Simulation summary

compound; case; functional; remark; result
InGaZnO₄ in the amorphous phase; "O atom (bonded to 2 Ga and 1 Zn; 3.81 Å from the defect) at interstitial H (charge -1; as a hydroxyl; nearest metals Ga at 2.4 Å, Ga at 2.6 Å, Zn at 2.9 Å, In at 2.9 Å and Zn at 3.0 Å)"; r2SCAN; "not checked against measurements; a learned potential made the glass; it may ionize in a larger cell; metals trap two of the electrons, and in HSE06 such forms are almost never as stable as charge +1; includes a lasting rearrangement of the glass; without the cell's charged background, about 0.2 eV higher per unit of positive charge; with the core hole its sign may differ"; "ΔE_B(O 1s, initial state) with respect to the pristine-film O average -0.30 eV; O 1s binding energy shift in the initial-state approximation, relative to the same atom without the defect 0.01 eV"
a-InGaZnO (In:Ga:Zn = 2:1:2); "O atom (bonded to 2 In and 1 Ga; 3.33 Å from the defect) at an O vacancy (charge +2; the missing O was bonded to 3 In; nearest metals In at 2.5 Å, In at 2.5 Å, In at 2.5 Å, In at 3.3 Å and Zn at 3.4 Å)"; r2SCAN; "not checked against measurements; a learned potential made the glass; includes a lasting rearrangement of the glass; without the cell's charged background, about 0.2 eV higher per unit of positive charge; with the core hole its sign may differ"; "ΔE_B(O 1s, initial state) with respect to the pristine-film O average -0.03 eV; O 1s binding energy shift in the initial-state approximation, relative to the same atom without the defect 0.08 eV"
amorphous In-Ga-Zn oxide (In:Ga:Zn = 4:1:1); "O atom (bonded to 2 In and 2 Zn; 2.85 Å from the defect) at an O vacancy holding one H (charge -1; as H on metal; the missing O was bonded to 3 In and 1 Zn; nearest metals Ga at 1.7 Å, In at 1.7 Å, In at 2.5 Å, In at 2.9 Å and Zn at 3.2 Å)"; r2SCAN; "not checked against measurements; a learned potential made the glass; metals trap two of the electrons, and in HSE06 such forms are almost never as stable as charge +1; without the cell's charged background, about 0.2 eV higher per unit of positive charge; with the core hole its sign may differ"; "ΔE_B(O 1s, initial state) with respect to the pristine-film O average -0.24 eV; O 1s binding energy shift in the initial-state approximation, relative to the same atom without the defect -0.07 eV"
a-InGaZnO (In:Ga:Zn = 2:1:1); "O atom (of a hydroxyl; neighbours Ga at 2.12 Å (which has 6 O), In at 2.18 Å (6 O), In at 2.33 Å (6 O); H at 0.978 Å; 0.98 Å from the defect) at interstitial H (charge +1; as a hydroxyl; nearest metals In at 2.6 Å, In at 2.8 Å, Ga at 2.8 Å, In at 2.9 Å and Ga at 3.1 Å)"; r2SCAN; "not checked against measurements; a learned potential made the glass; without the cell's charged background, about 0.2 eV higher per unit of positive charge; with the core hole its sign may differ"; "ΔE_B(O 1s, initial state) with respect to the pristine-film O average 1.40 eV; O 1s binding energy shift in the initial-state approximation, relative to the same atom without the defect 1.67 eV"
a-InGaZnO (In:Ga:Zn = 3:1:1); O atom (neighbours Ga at 1.87 Å (which has 5 O), In at 2.18 Å (5 O), In at 2.25 Å (6 O), In at 2.30 Å (5 O)), defect-free, quenched sample 3; r2SCAN; "not checked against measurements; a learned potential made the glass"; ΔE_B(O 1s, initial state) with respect to the pristine-film O average 0.30 eV
non-crystalline In-Ga oxide of metal composition In:Ga = 1:1; "O atom (bonded to 2 In and 1 Ga; to 3 In and 1 Ga without the defect; 3.24 Å from the defect) at an O vacancy (charge 0; the missing O was bonded to 2 In and 1 Ga; nearest metals In at 1.6 Å, In at 1.8 Å, Ga at 2.2 Å, Ga at 3.6 Å and Ga at 3.7 Å)"; r2SCAN; "not checked against measurements; a learned potential made the glass; with the core hole its sign may differ"; "ΔE_B(O 1s, initial state) with respect to the pristine-film O average 0.48 eV; O 1s binding energy shift in the initial-state approximation, relative to the same atom without the defect -0.07 eV"
non-crystalline Ga-Zn oxide of metal composition Ga:Zn = 5:1; "O atom (bonded to 3 Ga; to 4 Ga without the defect; 3.34 Å from the defect) at an O vacancy holding one H (charge +1; as H on metal; the missing O was bonded to 2 Ga and 1 Zn; nearest metals Ga at 1.9 Å, Ga at 2.0 Å, Ga at 3.2 Å, Ga at 3.3 Å and Zn at 3.5 Å)"; r2SCAN; "not checked against measurements; a learned potential made the glass; without the cell's charged background, about 0.2 eV higher per unit of positive charge; with the core hole its sign may differ"; "ΔE_B(O 1s, initial state) with respect to the pristine-film O average 0.52 eV; O 1s binding energy shift in the initial-state approximation, relative to the same atom without the defect 0.31 eV"
a-InGaZnO (In:Ga:Zn = 2:1:3); "O atom (bonded to 1 In, 1 Ga and 2 Zn; to 1 Ga and 2 Zn without the defect; 3.42 Å from the defect) at an O vacancy (charge 0; the missing O was bonded to 1 In, 1 Ga and 2 Zn; nearest metals Zn at 1.7 Å, In at 1.7 Å, Ga at 2.0 Å, Zn at 2.4 Å and Zn at 3.5 Å)"; r2SCAN; "not checked against measurements; a learned potential made the glass; it may ionize in a larger cell; includes a lasting rearrangement of the glass; with the core hole its sign may differ"; "ΔE_B(O 1s, initial state) with respect to the pristine-film O average 0.27 eV; O 1s binding energy shift in the initial-state approximation, relative to the same atom without the defect -0.09 eV"
a-InGaZnO (In:Ga:Zn = 2:2:1); "O atom (bonded to 2 In and 1 Ga; 3.73 Å from the defect) at interstitial H (charge +1; as a hydroxyl; nearest metals Ga at 2.3 Å, Ga at 2.5 Å, Zn at 2.6 Å, In at 2.7 Å and Zn at 3.2 Å)"; r2SCAN; "not checked against measurements; a learned potential made the glass; without the cell's charged background, about 0.2 eV higher per unit of positive charge; with the core hole its sign may differ"; "ΔE_B(O 1s, initial state) with respect to the pristine-film O average -0.02 eV; O 1s binding energy shift in the initial-state approximation, relative to the same atom without the defect 0.06 eV"
amorphous In-Zn oxide (In:Zn = 1:3); "O atom (bonded to 3 Zn; 2.91 Å from the defect) at an O vacancy holding one H (charge -1; as H on metal; the missing O was bonded to 4 Zn; nearest metals Zn at 1.3 Å, Zn at 1.7 Å, Zn at 1.7 Å, Zn at 2.8 Å and In at 3.3 Å)"; r2SCAN; "not checked against measurements; a learned potential made the glass; it may ionize in a larger cell; metals trap two of the electrons, and in HSE06 such forms are almost never as stable as charge +1; includes a lasting rearrangement of the glass; without the cell's charged background, about 0.2 eV higher per unit of positive charge; with the core hole its sign may differ"; "ΔE_B(O 1s, initial state) with respect to the pristine-film O average -0.68 eV; O 1s binding energy shift in the initial-state approximation, relative to the same atom without the defect -0.18 eV"
a-InGaZnO (In:Ga:Zn = 4:2:3); "O atom (bonded to 2 In and 1 Zn; 2.38 Å from the defect) at an O vacancy holding one H (charge -1; as H on metal; the missing O was bonded to 3 In and 1 Zn; nearest metals In at 1.9 Å, In at 2.2 Å, In at 2.2 Å, In at 2.4 Å and Zn at 2.9 Å)"; r2SCAN; "not checked against measurements; a learned potential made the glass; it may ionize in a larger cell; metals trap two of the electrons, and in HSE06 such forms are almost never as stable as charge +1; without the cell's charged background, about 0.2 eV higher per unit of positive charge; with the core hole its sign may differ"; "ΔE_B(O 1s, initial state) with respect to the pristine-film O average -0.14 eV; O 1s binding energy shift in the initial-state approximation, relative to the same atom without the defect 0.41 eV"
non-crystalline In-Ga oxide of metal composition In:Ga = 3:1; "O atom (bonded to 3 In and 1 Ga; 2.70 Å from the defect) at an O vacancy holding one H (charge -1; as H on metal; the missing O was bonded to 3 In and 1 Ga; nearest metals Ga at 1.6 Å, In at 2.3 Å, In at 2.6 Å, In at 3.0 Å and In at 3.6 Å)"; r2SCAN; "not checked against measurements; a learned potential made the glass; it may ionize in a larger cell; metals trap two of the electrons, and in HSE06 such forms are almost never as stable as charge +1; without the cell's charged background, about 0.2 eV higher per unit of positive charge; with the core hole its sign may differ"; "ΔE_B(O 1s, initial state) with respect to the pristine-film O average 0.39 eV; O 1s binding energy shift in the initial-state approximation, relative to the same atom without the defect 0.07 eV"
amorphous In2O3; "O atom (bonded to 3 In; 2.60 Å from the defect) at interstitial H (charge -1; as H on metal; nearest metals In at 1.9 Å, In at 2.0 Å, In at 2.9 Å, In at 3.1 Å and In at 3.1 Å)"; r2SCAN; "not checked against measurements; a learned potential made the glass; usually not the lowest form at this charge; without the cell's charged background, about 0.2 eV higher per unit of positive charge; with the core hole its sign may differ"; "ΔE_B(O 1s, initial state) with respect to the pristine-film O average -0.32 eV; O 1s binding energy shift in the initial-state approximation, relative to the same atom without the defect -0.26 eV"
amorphous In-Ga-Zn oxide (In:Ga:Zn = 1:3:2); "O atom (bonded to 1 In and 2 Ga; 3.80 Å from the defect) at interstitial H (charge -1; as H on metal; nearest metals Zn at 1.6 Å, Ga at 2.2 Å, Zn at 2.7 Å, Ga at 2.9 Å and In at 3.0 Å)"; r2SCAN; "not checked against measurements; a learned potential made the glass; usually not the lowest form at this charge; without the cell's charged background, about 0.2 eV higher per unit of positive charge; with the core hole its sign may differ"; "ΔE_B(O 1s, initial state) with respect to the pristine-film O average 0.04 eV; O 1s binding energy shift in the initial-state approximation, relative to the same atom without the defect 0.19 eV"
a-InGaZnO (In:Ga:Zn = 5:1:6); "O atom (bonded to 1 In, 1 Ga and 2 Zn; 3.54 Å from the defect) at an O vacancy holding one H (charge -1; as H on metal; the missing O was bonded to 2 In and 2 Zn; nearest metals Zn at 1.9 Å, In at 2.1 Å, In at 2.1 Å, Zn at 2.5 Å and In at 3.2 Å)"; r2SCAN; "not checked against measurements; a learned potential made the glass; it may ionize in a larger cell; metals trap two of the electrons, and in HSE06 such forms are almost never as stable as charge +1; without the cell's charged background, about 0.2 eV higher per unit of positive charge; with the core hole its sign may differ"; "ΔE_B(O 1s, initial state) with respect to the pristine-film O average 0.13 eV; O 1s binding energy shift in the initial-state approximation, relative to the same atom without the defect -0.01 eV"
a-InGaZnO (In:Ga:Zn = 3:1:2); "O atom (bonded to 1 In, 1 Ga and 2 Zn; 2.22 Å from the defect) at interstitial H (charge -1; as H on metal; nearest metals Zn at 1.8 Å, In at 1.8 Å, Ga at 2.3 Å, Zn at 2.6 Å and In at 3.5 Å)"; r2SCAN; "not checked against measurements; a learned potential made the glass; usually not the lowest form at this charge; without the cell's charged background, about 0.2 eV higher per unit of positive charge; with the core hole its sign may differ"; "ΔE_B(O 1s, initial state) with respect to the pristine-film O average 0.48 eV; O 1s binding energy shift in the initial-state approximation, relative to the same atom without the defect -0.35 eV"